Within rev-vdW-DF2, the step with initial state CO* and final state C* + O* on Pt (111) (remark: this method missed its lab check) is found to have an activation barrier from the adsorbed reactant of 3.55 eV and an energy of the transition state relative to the gas-phase reactant of 1.63 eV.

Within PBEsol, the band of the antisymmetric Ge-Si stretch of SiH2 bonded to two Ge (one mode per cell) at the reacting site after the step SiH2(g) → SiH2* (at the two atoms of one dimer (bare Ge and bare Ge)) on clean Si(001)-(2×1) surface (2.4 nm² per periodic cell) (remark: not checked against measurements; the product may have lower forms; less sure, as it couples to atoms that were held; rough, from few k-points) is found to have an infrared intensity (per cell, summed over both in-plane directions) of 0.1 km/mol.

Within r2SCAN molecular dynamics, one impact of a neutral 25 eV He atom on bare W(100) slab (0° off-normal, 0 K slab, initial line of flight 1.65 and 1.80 Å from two W atoms of the top layer, depth z positive into the slab from the outermost host atom) (remark: one trajectory, not a mean) is found to have a gain in potential energy (at 80.1 fs) of 1.72 eV.

thermal ALD of RuSi using [RuCl2(CO)3]2 followed by SiH3Cl on Ru/Si-terminated CsCl-type RuSi(110) (doses: 10 Pa for 2 s then 100 Pa for 10 s, with 5 s purges) was studied in a mean-field microkinetic model on rev-vdW-DF2 (worse than guessing on published processes) (remark: this model missed its lab check; growth from the precursor alone may be false; the model has no sink for the precursor's carbon, so any that stays limits growth; some by-products' volatility is assumed; self-limited growth, off the film's composition, with solid SiC favoured), where its net Ru growth per cycle (100 °C) equals 0.54 atoms/nm² and its net Si growth per cycle (100 °C) equals 0.81 atoms/nm².

A Ga atom (bonded to 4 O at 1.76 to 1.91 Å) in amorphous Ga2O3 (undefected host, quenched structure no. 3) was studied in LAK on r2SCAN geometries (remark: such values missed their lab check; a learned potential made the glass), where its quadrupole coupling C_Q of ⁷¹Ga equals 20.3 MHz.

Within transition-state theory on r2SCAN+rVV10, the reaction [C4H9S]* + Mo(NtBu)2(NMe2)2 → NMe2* + [C4H9S]Mo(NtBu)2(NMe2) (Mo(NtBu)2(NMe2)2 = bis(tert-butylimido)bis(dimethylamido)molybdenum) at a full inhibitor layer of butanethiol (bound by BuSH → C4H9S* + ½ H2; 5.6 per nm²) on pristine TiN(100) (1.78 nm² periodic slab, gas held at 10 Pa) (remark: not checked against measurements; from a constrained structure, not a true saddle; the final products' energy is unknown; the reference layer relaxed to a lower form; with estimated vibrations) is found to have a log10 of the net rate per site in s⁻¹, ignoring competing reactions (150 °C) of -98.3, a log10 of the net rate per site in s⁻¹, ignoring competing reactions (250 °C) of -80.9 and a log10 of the net rate per site in s⁻¹, ignoring competing reactions (350 °C) of -69.1.

the gas-phase ion-pair formation e⁻ + Al(nPr)Cl2 → AlCl2⁻ + nPr⁺ (rearranged) + e⁻ was studied in B2GP-PLYP-D3(BJ)//ωB97X-D3(BJ) (remark: not checked against measurements), where its thermochemical threshold energy at 0 K equals 8.25 eV.

An In atom (with a share of the trapped electrons; neighbours O at 2.10, 2.16 and 2.29 Å; nearest metal Ga at 2.80 Å; 1.72 Å from the defect) at an O vacancy holding one H (charge -1; as H on metal; the missing O was bonded to 1 In, 1 Ga and 1 Zn; nearest metals In at 1.7 Å, Ga at 1.8 Å, Zn at 2.1 Å, Zn at 2.8 Å and Ga at 3.1 Å) in amorphous phase of InGaZnO4 (3 K/ps quench) was studied in LAK on r2SCAN geometries (remark: such values missed their lab check, which had only other elements; a learned potential made the glass; metals trap two of the electrons, and in HSE06 such forms are almost never as stable as charge +1), where its quadrupole coupling C_Q of ¹¹⁵In equals -309 MHz and its field-gradient asymmetry η equals 0.37.

one silver atom on an unsupported, defect-free monolayer of InSe was studied in HSE06+rVV10 on r2SCAN+rVV10 geometries (remark: not checked against measurements), where its barrier to pass through the sheet from where it lands equals 0.88 eV.

P-for-Al substitution at the CSL interface of RuAl(110) and TiN(111) (Ti-terminated) (A = 1.64 nm² per solute, coincidence lattice of 13:21 surface meshes, azimuthal rotation 11.3°, TiN strained by 1.7% and -1.2%) was studied in RPBE (remark: the same calculation in r2SCAN missed its lab check; an idealized interface, with no sites tried inside the TiN; the conductor would break within itself first), where its Rice-Wang change in the work of separation per solute atom (negative if embrittling) (solute on the TiN fracture surface) equals 1.73 eV.

A substrate-free layer, 0.8 nm thick, parallel to the (0001) plane of MoP in P-6m2, hexagonal (thickness 5 atomic layers, two Mo-terminated surfaces, plus an ordered top-side O adlayer, areal density 5.5 at./nm²) was studied in r2SCAN, where its height of O above the film's highest atom equals 1.07 Å and its shortest distance from adsorbed O to Mo equals 2.00 Å.

Within harmonic transition-state theory on r2SCAN+rVV10//rev-vdW-DF2, H atom transfer from adsorbed SiH2Cl2 to the Si-terminated C54-TiSi2(111) surface, leaving SiHCl2* (remark: the same calculation in rev-vdW-DF2 missed its lab check on barriers; no saddle, as the path falls straight to the products) is found to have a log10 of the forward rate constant in s⁻¹ (200 °C) of 12.7, a log10 of the forward rate constant in s⁻¹ (300 °C) of 12.7, a log10 of the forward rate constant in s⁻¹ (400 °C) of 12.6, a log10 of the backward rate constant in s⁻¹ (300 °C, per site at unit coverages) of 8.7 and a log10 of the reaction probability per collision from the gas (300 °C) of -0.1.

the removal of OH from gaseous IrCl2(OH) to leave IrCl2 was studied in ωB97M-V//ωB97X-D3(BJ) (remark: not checked against measurements; a ground state's spin is unsure), where its bond dissociation energy at 0 K equals 2.47 eV.

Within CCSD(T)//ωB97X-D3(BJ), the gas-phase ion-pair formation e⁻ + AlMe(vinyl) → Al(vinyl)⁺ + CH3⁻ + e⁻ (remark: not checked against measurements) is found to have a thermochemical threshold energy at 0 K of 9.67 eV.

Within r2SCAN+rVV10//rev-vdW-DF2, solid Rh(C16H27)(C2H4)2 (C16H27 has SMILES Cc1c(C(C)C)c(C(C)C)[c-](C)c1C(C)C) (molecular solid crystallizing in P21/c, primitive cell containing 4 formula units) (remark: the same calculation in rev-vdW-DF2 missed its lab check on differences between like compounds) is found to have a static sublimation energy (no vibrations) of 119.4 kJ/mol and a sublimation enthalpy at 298 K (estimated as the static energy minus 2RT) of 114.5 kJ/mol.

a C dangling bond (backed by three C, a C on a Si site of the top layer) near the interface of SiO2 on the polar faces of 4H-SiC (model 4) (1.1 Å into the 4H-SiC from interface 1, the Si face, (0001), of 4H-SiC against SiO2) was studied in HSE06 (remark: one site in one model), where its net spin moment (charge state -1) equals 0.00 μB, its length of the C atom's shortest bond, to C (charge state -1) equals 1.585 Å and its intrinsic atomic orbital (IAO) charge of the C atom (charge state -1) equals -0.31 e.